Task: estimate the PBEsol ΔSCF on r2SCAN+rVV10 geometries result for a Co atom (in C11H10Co2O5; bonded to 5 C and Co, and to Ti of the surface) of the adsorbed product of the step CCTBA → CO* + C11H10Co2O5* (CCTBA dissociates at its Co-C bond) on clean TiN(100) slab (coverage 0.86 × 10¹⁴ cm⁻²) (remark: its lab check passed, but had no case like this; its calibration, in a metal, may not carry over; the product may have lower forms; less sure for a transition metal in a compound).
Answer: core-level Co 2p3/2 binding energy (from the Fermi level, calibrated to one measured line) 779.99 eV

Q: What does PBEsol with a finer k-mesh on r2SCAN+rVV10 geometries give for FE Hf0.5Zr0.5O2(111) (Pca2_1) between (111)-oriented rhodium plates with no voltage across them (6 cation planes thick, ordered alloy, fcc Rh strained to fit the film, abrupt single-domain model, polarization counted from cubic fluorite, with 1/2 O removed and 1/2 F added for each outermost cation at its top interface, polarized away from the top interface) (remark: not checked against measurements; includes any change in the interface's reconstruction)?
A: The energy change from the stoichiometric interface (relative to O2 and F2 at 0 K, uncorrected) is -0.30 eV per O replaced.

Task: estimate the r²SCAN result for diffusion of the In_Au-v_Au complex in Au (Fm-3m) (path: the lowest for long-range travel) (remark: a rival form or path lies close; the same calculation in PBEsol missed its lab check).
Answer: lowest principal value of the saddle's elastic dipole less the ground state's orientation average (positive if it expands the crystal) 1.0 eV, middle principal value of the saddle's elastic dipole less the ground state's orientation average (positive if it expands the crystal) 1.4 eV and highest principal value of the saddle's elastic dipole less the ground state's orientation average (positive if it expands the crystal) 5.8 eV

Task: estimate the HSE result for La on Al's site next to Y on Al's site in alpha-Al2O3 (R-3c) (charge -1, spin 1/2, about C1 symmetry, nucleus: La with 9 O at 2.18 to 3.06 Å, part of the defect, 3.37 Å from the atom with the most spin).
Answer: net spin on the atom (in its Voronoi cell) 0.229 electrons, net s spin on the atom (in its PAW sphere) 0.004 electrons, net p spin on the atom (in its PAW sphere) 0.007 electrons, net d spin on the atom (in its PAW sphere) 0.138 electrons and net f spin on the atom (in its PAW sphere) 0.046 electrons

Task: estimate the HSE result for Al_Ga-Cd_Ga in wurtzite GaN (charge 0, spin 1/2, about Cs symmetry, nucleus: N with 3 Ga at 1.90 to 1.92 Å and 1 Cd at 2.14 Å, 3.55 Å from the atom with the most spin, mean of 2 alike).
Answer: principal ¹⁴N hyperfine value (smallest in size) -1.15 MHz, principal ¹⁴N hyperfine value (middle in size) -1.20 MHz, principal ¹⁴N hyperfine value (largest in size) 7.52 MHz and core-polarization part of the isotropic ¹⁴N hyperfine coupling -2.86 MHz

Task: estimate the HSE result for single Sn adatom on a freestanding 1T-HfS2 monolayer (remark: such sites, shapes and spins missed their lab check).
Answer: net spin moment (charge +2) 0.0 μB, distance from the Sn atom to its nearest neighbour, S (charge +2) 2.64 Å, height of the Sn atom above the sheet's outer atomic plane (charge +2) 1.70 Å, Bader charge of the Sn atom (charge +2) 1.22 e, net spin moment (charge +1) 1 μB and distance from the Sn atom to its nearest neighbour, S (charge +1) 2.62 Å

Q: What does r²SCAN give for an O atom (bonded to 2 In, 1 Ga and 1 Zn; 2.88 Å from the defect) at an O vacancy holding one H (charge -1; as H on metal; the missing O was bonded to 2 Ga and 1 Zn; nearest metals Ga at 1.5 Å, Ga at 1.5 Å, Zn at 2.1 Å, Zn at 3.5 Å and Zn at 3.6 Å) in a-InGaZnO (In:Ga:Zn = 1:4:1) (remark: such values missed their lab check; a learned potential made the glass; metals trap two of the electrons, and in HSE06 such forms are almost never as stable as charge +1)?
A: The quadrupole coupling C_Q of ¹⁷O is 1.98 MHz and the field-gradient asymmetry η is 0.67.

Task: estimate the r²SCAN result for H trapped at a vacancy of Ta in TiTaN2 (I4_1/amd) (H-N coordination number 1, one Ti leaves its site to form the antisite Ti_Ta, incl. vacancy formation, μ_H from H2(g), μ_Ta from the pure element) (remark: not checked against measurements; the real crystal is probably full of vacancies, unlike this ideal one).
Answer: solution energy (without zero-point energy) 0.21 eV and solution energy (with zero-point energy) 0.37 eV

Q: What does HSE give for Mg_B-H_i in zinc-blende BN (energetically preferred configuration in each charge state) (remark: not checked against measurements)?
A: The lowest principal value of the elastic dipole (positive if it expands the crystal) (charge -2, Fermi level at the valence band top) is 35.3 eV, the middle principal value of the elastic dipole (positive if it expands the crystal) (charge -2, Fermi level at the valence band top) is 36.1 eV and the highest principal value of the elastic dipole (positive if it expands the crystal) (charge -2, Fermi level at the valence band top) is 40.8 eV.

Q: What does LAK on r2SCAN geometries give for a Zn atom (bonded to 4 O at 1.92 to 2.00 Å) (the highest in coupling of 3 such) in amorphous indium zinc oxide with an atomic In:Zn ratio of 1:5 (pristine, quenched model 6) (remark: such values missed their lab check; a learned potential made the glass)?
A: The quadrupole coupling C_Q of ⁶⁷Zn is -7.9 MHz.

Q: What does r2SCAN+rVV10 give for the etch step (*Ge)SiF3 → *GeF + SiF2(g) (SiF2 leaving) on Ge(111) with a monolayer of H (one on each outermost Ge atom) (simulation cell of 1.25 nm²) (remark: the saddle may be that of another motion)?
A: The zero-point correction to the activation barrier is -0.08 eV.

Task: estimate the BEEF-vdW on rev-vdW-DF2 geometries result for an ordered monolayer of the amine C4H11N (R-NH2 → RNH2*, R = butyl) on unmodified AlN (10-10) surface (2-molecule cell, 2.59 molecules/nm²) (remark: not checked against measurements; protons moved, so the layer isn't quite the equation's product).
Answer: reaction energy per molecule (from the uncoated surface and the gas, negative if favourable) -2.54 eV

Task: estimate the HSE06 on r2SCAN geometries result for a Ga atom (bonded to 4 O; 3.49 Å from the defect) at interstitial H (charge +1; as a hydroxyl; nearest metals Ga at 2.4 Å, Ga at 2.4 Å, Ga at 2.6 Å, Ga at 2.7 Å and Ga at 3.4 Å) in Ga2O3 (amorphous) (remark: such values missed their lab check; a learned potential made the glass).
Answer: quadrupole coupling C_Q of ⁷¹Ga 27.4 MHz

Q: What does r2SCAN+rVV10 give for Co(0001) + 1.6 Cl/nm² (adsorbed on the bare surface) (surface area of 0.63 nm² per cell)?
A: The mean Bader charge before the modification (surface Co bonded to 1 Cl of the added atoms) is -0.02 e, the mean Bader charge after the modification (surface Co bonded to 1 Cl of the added atoms) is 0.13 e, the mean length of the intact back bonds to Co before the modification (surface Co bonded to 1 Cl of the added atoms) is 2.442 Å and the mean length of the intact back bonds to Co after the modification (surface Co bonded to 1 Cl of the added atoms) is 2.474 Å.

Q: What does ωB97M-V//ωB97X-D3(BJ) give for the gas-phase dissociative ionization e⁻ + Zr(NH2)(NMe2)2 → Zr(NH2)(NMe2) + NMe2⁺ (rearranged) + 2 e⁻ (remark: not checked against measurements; a ground state's spin is unsure; spin-contaminated)?
A: The thermochemical threshold energy at 0 K is 9.69 eV.

Task: estimate the r2SCAN-D4/SMD//B3LYP-D4 result for Si–O bond cleavage in Si(OSiH3)(OH)2-OSiH3 (a cluster model of SiO2) by HF2⁻ in aqueous solution (extra explicit waters: 2, etchant: 1 M, mechanism: associative) (remark: this method missed its lab check; the change with temperature is unreliable).
Answer: log10 of the Eyring rate per bond in s⁻¹ (80 °C, 1 mol/L of etchant) 4.7

Q: What does r2SCAN+rVV10 give for a shorted capacitor of wurtzite AlN (0001) between WSi2(110) electrodes (8 cation planes thick, tetragonal WSi2 strained to fit the film, abrupt single-domain model, polarized from bottom to top, with one N moved from the film's outermost layer into the electrode at the top interface, one per 75 Å², neutral cell) (remark: not checked against measurements; an electrode reconstructed)?
A: The distance from the emptied site to the nearest W (after relaxation) is 2.97 Å, the distance from the emptied site to the nearest Al (after relaxation) is 1.75 Å, the distance from the moved N to the nearest W (after relaxation) is 2.01 Å and the distance from the moved N to the nearest Si (after relaxation) is 1.80 Å.

Q: What does ωB97M-V/C-PCM//B3LYP-D4 give for the oxidative attack of aqueous H2O2, together with HF, on the Ge–Si bond of the SiGe model cluster GeH(SiH3)2-SiH3 (3 extra waters included explicitly, relative to the preassociated etchant at 1 M, multistep oxidation path) (remark: this method missed its lab check)?
A: The Gibbs energy of the reactant complex relative to the separated reactants (25 °C) is 35.0 kJ/mol, the Gibbs energy of the intermediate relative to the separated reactants (with the bond whole, 25 °C) is 120.3 kJ/mol, the Gibbs energy of the second transition state relative to the separated reactants (Ge-O forms, Ge-Si breaks, O-O breaks and 2 H transfers, 25 °C) is 135.8 kJ/mol and the Gibbs energy of the product complex relative to the separated reactants (25 °C) is -390.6 kJ/mol.

Task: estimate the LAK ΔSCF on r2SCAN geometries result for a Hf atom (bonded to 6 O at 2.01 to 2.23 Å and 1 Pt at 3.43 Å; 2.2 Å from the defect's centre; 2.6 Å into the monoclinic HfO2(010) from the electrode's outer plane) at an O vacancy (4.1 Å into the monoclinic HfO2(010) from the electrode's outer plane) in a stack of monoclinic-phase HfO2(010) between two Pt(111) electrodes (remark: atoms' shifts narrowly missed their lab check; one small model of the interface; atoms move off their sites; the defect has rebonded away from its first site; the frozen core made Hf's shifts 21% too large in test molecules).
Answer: core-level Hf 4f binding-energy shift (relative to the same atom without the defect) 0.30 eV

Q: What does r2SCAN on PBEsol geometries give for randomly placed Re atoms on Mo sites in Mo (Im-3m) (defect-to-lattice-site ratio 6.0:100)?
A: The density of states at the Fermi level is 0.57 states/(eV atom).

Task: estimate the DD-PBE0 on HSE06 geometries result for Se on O's site in monoclinic HfO2 (P21/c) (charge +3, spin 1/2, on the O site with 3 Hf at a mean 2.08 Å, about C1 symmetry, nucleus: O with 1 Se at 1.98 Å and 3 Hf at 2.13 to 2.24 Å, 1.98 Å from the atom with the most spin) (remark: this charge is never the stable one).
Answer: isotropic ¹⁷O hyperfine coupling a -22.6 MHz, axial ¹⁷O hyperfine coupling b (A∥ = a + 2b) -15.7 MHz, quadrupole coupling eQVzz/h of ¹⁷O -5.27 MHz and net spin on the atom (in its Voronoi cell) 0.093 electrons

Q: What does r2SCAN+rVV10 on rescaled rev-vdW-DF2 geometries give for oxygen in-diffusion at the stepped Ru(10-15) surface (weakest-bound atom of a 4.9 atoms/nm² O adlayer (5 per supercell), from its preferred adsorption site to its preferred subsurface site in the top 2.15 Å, others still adsorbed) (remark: not checked against measurements)?
A: The overall barrier (without zero-point energy) is 2.23 eV.

Task: estimate the GGA-PBEsol result for the band of the bend of OH bonded to Si (the higher in wavenumber of 2 such; one mode per cell) at the reacting site before the step O-Hf(C5H5)2Cl* + H2O → O-Hf(C5H5)2(OH)* + HCl (earlier: HfCp2Cl2 binds at O-H and loses Cl as HCl) on α-cristobalite SiO2(101) with 4.9 single silanols per nm² (1.6 nm² cell) (remark: not checked against measurements).
Answer: infrared intensity (per cell, field normal to the surface) 10 km/mol

Q: What does HSE06-D3(BJ)//r2SCAN+rVV10 give for the etch reaction CuO(s) + 2 HCl(g) + NH3(g) → CuCl2(NH3)(g) + H2O(g) of CuO in its bulk form (P21/c) (remark: only r2SCAN+rVV10 has a lab check's verdict; r2SCAN+rVV10 distorts this crystal's cell)?
A: The overall reaction energy per atom removed is -0.84 eV.

Q: What does r2SCAN-D4//ωB97X-D3(BJ) give for the gas-phase ion-pair formation e⁻ + Hf(NHMe)(NMe2)3 → Hf(NHMe)(NMe2)2⁺ + NMe2⁻ + e⁻ (remark: not checked against measurements)?
A: The thermochemical threshold energy at 0 K is 8.74 eV.

Q: What does r²SCAN give for vacancy-compensated Y-doped rocksalt ZnO (Y on 8.33% and vacancies on 4.17% of all cation sites) (zero pressure, one Zn42Y4O48 SQS) (remark: not checked against measurements)?
A: The lattice constant a is 4.323 Å.

Task: estimate the r2SCAN ΔSCF result for a Pd_Ga center in cubic GaP (charge -3, atom: Ga with 4 P at 2.30 to 2.38 Å, 3.8 Å from the defect) (remark: such values missed their lab check, which had only other elements; one k-point can split like atoms by about 0.3 eV).
Answer: core-level Ga 2p binding-energy shift (relative to the perfect crystal) -1.07 eV, initial-state part of the Ga 2p shift (relative to the perfect crystal) -1.01 eV and final-state (screening) part of the Ga 2p shift (relative to the perfect crystal) -0.06 eV

Q: What does r2SCAN+rVV10 on r2SCAN geometries give for an additional tin atom in the amorphous Ta3N5 matrix (lowest-energy site per supercell, averaged over supercells) (remark: not checked against measurements; a learned potential made the glass)?
A: The transition level above valence band (+4/+2) is 1.11 eV.

Task: estimate the dielectric-dependent range-separated hybrid r2SCAN result for (Ni_WV_Se) pair in suspended monolayer 2H-WSe2 (remark: such values missed their lab check).
Answer: transition level above valence band (-1/-2) 2.64 eV, transition level below conduction band (-1/-2) -0.06 eV and transition level relative to the vacuum level (-1/-2) -3.13 eV

Q: What does ωB97X-D3(BJ) give for the gas-phase oxidative addition Rh(EtCp) + HBr → RhH(EtCp)Br?
A: The Hirshfeld charge on the Rh in the first reactant is 0.23 e, the Br-H distance (reacting bond in the second reactant) is 1.42 Å, the Br-H Mayer bond order (reacting bond in the second reactant) is 0.99 and the Hirshfeld charge on the Br in the second reactant is -0.10 e.

Task: estimate the HSE06 on r2SCAN geometries result for an O atom (bonded to 3 Ga and 1 Zn; 3.76 Å from the defect) at an O vacancy (charge +2; the missing O was bonded to 3 Ga; nearest metals Ga at 2.2 Å, Ga at 2.4 Å, Ga at 2.5 Å, Ga at 2.5 Å and Ga at 2.8 Å) in amorphous Ga-Zn oxide (Ga:Zn = 5:1) (remark: such values missed their lab check; a learned potential made the glass; includes a lasting rearrangement of the glass).
Answer: quadrupole coupling C_Q of ¹⁷O 3.65 MHz

Q: What does r²SCAN give for Br trapped at a vacancy of Ru in RuAl (Pm-3m) (remark: not checked against measurements; the small cell strains the interstitial, raising its energy)?
A: The log10 of the vacancies per host atom needed to trap half of the Br (100 °C) is -71.6, the log10 of the vacancies per host atom needed to trap half of the Br (400 °C) is -40.2 and the log10 of the vacancies per host atom needed to trap half of the Br (800 °C) is -25.7.